ruthenium(0001) carrying a quarter monolayer of oxygen in hcp hollows, (2×2), band of the C-C stretch of CH bonded to two C and Pt (mixed with the bend of CH bonded to two C and Pt; C-C stretch of CH3 bonded to C; the highest in wavenumber of 3 such; one mode per cell) at the reacting site after the step Pt(MeCp)Me3 → Pt(MeCp)Me2* + Me*, 1.0 nm² cell | rev-vdW-DF2 (remark: the product may have lower forms) | mean bond length ⟨r⟩ of the stretching bonds: 1.428 Å
amorphous oxide of In and Zn in the atomic ratio 1:5, Zn atom (bonded to 4 O; to 5 O without the defect; 4.00 Å from the defect) at an O vacancy holding two H (charge 0; as two H on metals; the missing O was bonded to 4 Zn; nearest metals Zn at 1.7 Å, Zn at 2.0 Å, Zn at 2.1 Å, Zn at 2.6 Å and In at 3.1 Å) | HSE06 on r2SCAN geometries (remark: such values missed their lab check; a learned potential made the glass) | electric quadrupole interaction constant C_Q(⁶⁷Zn): -10.5 MHz
θ-Al$_2$O$_3$ [No. 12], Mg dopant on an Al site (MgAl), charge +1, spin 1, on the Al site with 6 O at a mean 1.93 Å, about Cs symmetry, nucleus: Mg with 6 O at 1.94 to 2.12 Å, part of the defect, 2.11 Å from the atom with the most spin | r2SCAN on HSE06 geometries (remark: the isotropic part lacks core polarization) | A$_{iso}$(²⁵Mg): 1.60 MHz | ²⁵Mg axial hyperfine parameter b (A∥ = a + 2b): 0.07 MHz
oxidative addition Ru(tmm)(CO)$_2$(g) + SiH$_4$(g) → RuH(SiH$_3$)(tmm)(CO)$_2$(g), tmm: trimethylenemethane | PBE0-D3(BJ)//ωB97X-D3(BJ) (remark: the same calculation in ωB97M-V missed its lab check on transition metals' reaction enthalpies; a species has a lower, rearranged form; the bond is only partly broken in the product) | reaction enthalpy ΔH$_r$ (298 K): -116.2 kJ/mol
bare Mo(110) surface, surface Mo atom (bonded to 10 Mo, and to O of the adsorbate; 0.1 Å above the adsorbate-free surface's top heavy atom) beside intact adsorbed COS, coverage 0.89 per nm² | r2SCAN ΔSCF on r2SCAN+rVV10 geometries (remark: its lab check passed, but had no case like this; partly dissociated, with a bond stretched by over 18%; at best metastable, as a reacted form is lower) | Mo 3d5/2 BE (vs. E$_F$, one-point calibration to experiment): 227.88 eV | binding energy offset of the molybdenum 3d5/2 photoemission peak from the substrate's own peak: -0.02 eV | ΔBE_initial(Mo 3d5/2) vs. substrate peak: 0.12 eV | final-state contribution to the Mo 3d5/2 core-level shift relative to the substrate peak: -0.14 eV
cyclo[CCCH2CH2CCCH2CH] adsorbed on Ir(100) | RPBE//rev-vdW-DF2 (remark: the same calculation in rev-vdW-DF2 missed its lab check) | reaction energy of formation from gaseous CH$_4$ and gaseous H$_2$: 9.31 eV
Ti(N(CH3)2)2Cl2 adsorbed on Al-terminated Al3Ti(110) precovered with 7.1 CH3 per nm², 1.4 nm² cell | rev-vdW-DF2 (remark: this method missed its lab check on clean surfaces; an adsorbed state may be short-lived; the layer has a lower arrangement that the search missed; the layer is metastable) | adsorption energy, with more negative values meaning stronger binding: -0.46 eV
Si vacancy–H complex near the Si$_4$O$_5$N$_2$/Si(001) interface, 1.0 Å into the Si from interface 1 | HSE06 (remark: one site in one model; the passivant doesn't stay bonded at the defect; the defect moves or rebonds away from this site; not checked against measurements) | binding energy (positive = bound) relative to interstitial H located 5.5 Å into the Si, with the Fermi level at the Si valence band maximum: 1.99 eV | binding energy relative to interstitial H at a depth of 5.5 Å in the Si (positive if bound) with the Fermi level at Si midgap: 2.39 eV
Pd2Si [P-62m], Ni migration by the vacancy mechanism, on Pd's site, paired with a vacancy of Pd, rich limits set by the pure elements or spontaneous vacancies, ignoring other compounds | r2SCAN (remark: this method missed its lab check; diffusion in real samples may be far faster) | Pd-rich activation energy for diffusion via equilibrium vacancies: 2.66 eV | Si-rich activation energy for diffusion via equilibrium vacancies: 1.62 eV
amorphous In-Ga oxide (In:Ga = 1:1), O atom (bonded to 2 In and 1 Ga; to 2 In and 2 Ga without the defect; 2.75 Å from the defect) at an O vacancy holding one H (charge +1; as H on metal; the missing O was bonded to 3 In and 1 Ga; nearest metals In at 2.0 Å, In at 2.1 Å, Ga at 2.4 Å, In at 2.6 Å and In at 3.8 Å) | r2SCAN (remark: such values missed their lab check; a learned potential made the glass) | oxygen-17 quadrupolar coupling C_Q: 5.65 MHz | electric-field-gradient (EFG) asymmetry η: 0.65
SiC [F-43m], Nb on Si's site at the C core of the 90° Shockley partial, Burgers vector 1/6⟨112⟩, line along ⟨110⟩, glide plane (111), core structure: glide set, with the double-period reconstruction, one defect per 12.3 Å of line | HSE06 on r2SCAN geometries (remark: not checked against measurements) | most stable charge state at the dislocation core with the Fermi level at mid-gap: 1 e | equilibrium charge state q in the bulk for E$_F$ = E$_{VBM}$ + E$_g$/2: 1 e | Fermi level above the bulk VBM at which the defect at the core changes between charge states +1 and 0: 1.40 eV | Fermi level above the bulk VBM at which the defect at the core changes between charge states 0 and -1: 1.53 eV
single Ir-for-Si substitution 0.6 Å beneath the terminating Ni layer of δ-Ni$_2$Si(100), axes b < a < c | BEEF-vdW on rescaled rev-vdW-DF2 geometries (remark: the same calculation in rev-vdW-DF2 missed its lab check on pure metals; the clean slab may be magnetic) | substitution energy E$_{sub}$ (Ir on the Si site, elemental solid reference states): 2.27 eV
amorphous La$_2$Hf$_2$O$_7$ with one added Al atom, Fermi level at mid-gap | r2SCAN+rVV10 on r2SCAN geometries (remark: not checked against measurements; a learned potential made the glass) | thermodynamically stable charge state: 3 e
fluorinated m-HfO$_2$($\bar{1}$11) with 18.3 F/nm², ligand transfer F* + Al(C2H5)3 → C2H5* + AlF(C2H5)2, which hands C2H5 to a top Hf atom (originally bonded to 5 F and 3 O), 1.31 nm² cell | HSE06-D3(BJ)//r2SCAN+rVV10 (remark: not checked against measurements; the starting site has a lower form; the surface is metastable, as it has a lower form) | energy of the most stable bound state found, relative to the separated reactants: -2.17 eV | reaction energy from the strongest-bound state located to the separated products: 2.23 eV
amorphous oxide of Ga and Zn in the atomic ratio 2:1, O atom (bonded to 2 Ga and 1 Zn; to 3 Ga and 1 Zn without the defect; 2.04 Å from the defect) at an O vacancy (charge +2; the missing O was bonded to 2 Ga and 1 Zn; nearest metals Zn at 1.7 Å, Ga at 2.2 Å, Ga at 2.6 Å, Ga at 3.1 Å and Zn at 3.1 Å) | r2SCAN (remark: such values missed their lab check; a learned potential made the glass; includes a lasting rearrangement of the glass; the sign means little, as η is near 1) | oxygen-17 quadrupolar coupling C_Q: 3.80 MHz | electric-field-gradient (EFG) asymmetry η: 0.98
luzonite Ga3AlAs4 [P-43m], Sn on As's site, an ordered alloy | HSE06 (remark: a charge may not be stable; not checked against measurements) | highest thermodynamically stable charge state: 1 e
amorphous oxide of In and Ga in the atomic ratio 1:2, O atom (bonded to 2 In and 2 Ga; 3.40 Å from the defect) at interstitial H (charge +1; as a hydroxyl; nearest metals Ga at 2.3 Å, Ga at 2.5 Å, Ga at 2.6 Å, In at 2.8 Å and In at 2.9 Å) | r2SCAN (remark: not checked against measurements; a learned potential made the glass; without the cell's charged background, about 0.2 eV higher per unit of positive charge; with the core hole its sign may differ) | initial-state oxygen 1s core-electron binding energy minus its mean value in the film without defects: -0.38 eV | ΔE$_B$(O 1s, initial state) with respect to the same site in the defect-free cell: 0.18 eV
AlN, O dopant on a N site complexed with an O dopant on a N site (ON–ON), charge -1, spin 1/2, about C1 symmetry, nucleus: Al with 4 N at 1.85 to 1.90 Å, 5.32 Å from the atom with the most spin | HSE06 (remark: this charge is never the stable one; the isotropic part lacks core polarization) | smallest-magnitude principal value of the ²⁷Al hyperfine tensor: 26.8 MHz | intermediate-magnitude principal component of A(²⁷Al): 27.0 MHz | principal ²⁷Al hyperfine coupling of largest magnitude: 31.0 MHz
clean niobium (110) surface, ordered monolayer of the carboxylic acid C11H5F17O2 (R-COOH → RCOO* + ½ H2, R = 1H,1H,2H,2H-perfluorodecyl) | rev-vdW-DF2 (remark: this kind of calculation missed its lab check; at one density or more, a carboxylate has bent over, and binds through its carbon too) | coverage Γ of lowest E per molecule (tested at 2.61, 3.26 and 3.72): 3.26 molecules/nm²
dissociation of adsorbed AlH$_2$I into AlH$_2$* and I* on Al-terminated ZrAl$_3$(110) (D0₂₃ structure) | r2SCAN+rVV10//rev-vdW-DF2 (remark: this method puts whole depositions too far uphill) | ΔE$_r$ (each adsorbed species calculated separately): 0.08 eV
bixbyite Y$_2$O$_3$, Si dopant on an Y site complexed with a Si dopant on an Y site (SiY–SiY), charge +1, spin 1/2, on the Y site with 6 O at a mean 2.28 Å and the Y site with 6 O at a mean 2.28 Å, about C1 symmetry | HSE06 (remark: this charge is never the stable one) | combined contribution of all oxygen atoms to the net spin magnetisation: 0.36 electrons | combined contribution of all silicon atoms to the net spin magnetisation: 0.01 electrons | combined contribution of all yttrium atoms to the net spin magnetisation: 0.64 electrons
wurtzite ZnO [P63mc], Ru on Zn's site, charge 0, spin 2, about Cs symmetry, nucleus: Ru with 4 O at 2.08 to 2.21 Å, part of the defect and with the most spin | r2SCAN on HSE06 geometries (remark: not checked against measurements) | ¹⁰¹Ru quadrupole coupling constant C$_Q$: -178 MHz
InP, H interstitial (H$_{i}$), charge 0, spin 1/2, about C3v symmetry, nucleus: P with 4 In at 2.55 to 2.56 Å, 6.49 Å from the atom with the most spin, mean of 3 alike | HSE06 (remark: this charge is never the stable one) | spin density integrated over the atom's Voronoi cell: 0.016 electrons | N$_s$↑ − N$_s$↓ in the atom's PAW sphere: 0.002 electrons | p-orbital spin population in the atom's PAW sphere: 0.007 electrons
P-4m2 Si$_3$Ge with 2.5×10²⁰ Te atoms/cm³ occupying 0.694% of the Si positions, ordered alloy, periodic array of neutral dopants, site beside 2 Si and 2 Ge, at the undoped r2SCAN lattice, site symmetry mm2, no spin-orbit coupling | LAK on r2SCAN geometries (remark: not checked against measurements; another form is close in energy, and other methods may prefer it; its carriers are neither clearly free nor bound) | conduction valley energy at k = 0.33·Z (from Γ) relative to the CBM in the undoped host: 0.156 eV | Δ energy of the conduction valley 0.33 of the way from Γ to Z above the CBM, doped vs. undoped: 0.002 eV
diffusion of the interstitial O along the coincidence interface of Si-terminated CoSi2(111) with Si-terminated 3C-SiC(111), matched at 9:13 surface cells, rotated by 13.9°, SiC strained by 1.5% and 1.5% | RPBE (remark: the same calculation in r2SCAN missed its lab check; an idealized interface; some host atoms leave their sites in the lowest form) | migration energy along [$\bar{1}$01]: 2.13 eV | migration energy along [1$\bar{2}$1]: 2.13 eV | minimum migration barrier over directions, relative to the bulk value: 1.25 eV | migration barrier in the easiest direction minus the bulk's, plus the segregation energy: -0.72 eV
Ge, substitutional Fe (FeGe), in its lowest form at each charge | DD-r2SCAN (remark: the spin is unsure) | principal value of the isotropic elastic dipole tensor, P, for q = -1 and E$_F$ = E$_{VBM}$ (positive = expansive): 0.6 eV
reaction Cu(hfac)(vtms)* + H* → Cu(vtms)* + Hhfac* on Al/Cu-terminated θ-CuAl2(101), Hhfac: hexafluoroacetylacetone (enol), hfac: hexafluoroacetylacetonate, vtms: vinyltrimethylsilane, SiC5H12 | r2SCAN+rVV10//rev-vdW-DF2 (remark: this method puts whole depositions too far uphill) | ΔE$_r$ (each adsorbed species calculated separately): -0.51 eV
Co (40$\bar{4}$1) surface [No. 194], unreconstructed, terrace ending in a close pair of planes, vicinal to (10-10), lowest-energy edge termination in PBEsol, whose least coordinated atom is Co with 8 neighbours | r2SCAN+rVV10 on rescaled PBEsol geometries (remark: not checked against measurements) | work function Φ: 4.82 eV [experimental value: Co (phase not stated): work function = 5 eV (typical literature value)]
HfZrO4 [Pc], Ga on Hf's site next to Y on Hf's site, polar orthorhombic phase, Hf and Zr in alternate (001) planes, charge -1, spin 1/2, about C1 symmetry, nucleus: O with 1 Hf at 2.05 Å, 1 Ga at 2.10 Å, 1 Zr at 2.19 Å and 1 O at 2.33 Å, 2.33 Å from the atom with the most spin | r2SCAN on HSE06 geometries (remark: a lower, rearranged state exists) | nuclear quadrupole coupling constant of ¹⁷O: -4.15 MHz | spin density integrated over the atom's Voronoi cell: 0.301 electrons
PdSi [No. 62], freestanding 0.17-nm-thick (010)-oriented thin film, 1 atomic layer, 300 K, current along [001] | RPBE on rescaled r2SCAN geometries (remark: not checked against measurements; as cut, the layer is separate chains rather than a bonded sheet; partly reconstructed from the ideal cut) | Sharvin conductance per width G$_{Sh}$/W at a Fermi-level offset of -0.2 eV: 2.40 G₀/nm | Sharvin conductance per width G$_{Sh}$/W at a Fermi-level offset of -0.1 eV: 2.07 G₀/nm | Sharvin conductance per width G$_{Sh}$/W at a Fermi-level offset of +0.1 eV: 0.900 G₀/nm | Sharvin conductance per width G$_{Sh}$/W at a Fermi-level offset of +0.2 eV: 0.822 G₀/nm
β-Si3N4(0001) with 6.0 NH2 and 6.0 NH per nm², band of the rock of NH2 bonded to Hf and Si (mixed with the twist of NH2 bonded to Hf and Si; one mode per cell) at the reacting site after the step N-H* + HfCl4 → N-HfCl3* + HCl, 1.5 nm² cell | PBEsol (remark: such values missed their lab check in r2SCAN+rVV10; the product may have lower forms) | harmonic frequency: 824 cm-1
amorphous GeO$_2$ network, one NH3 molecule, at one cell's lowest site, centred 2.58 Å from the nearest atom of the undisturbed glass, closest contact N to Ge 2.02 Å | r2SCAN+rVV10 (remark: not checked against measurements; a learned potential made the glass) | gas insertion energy E$_{ins}$ (w.r.t. the free gas, negative for binding): -1.91 eV | ΔZPE of dissolution: 0.15 eV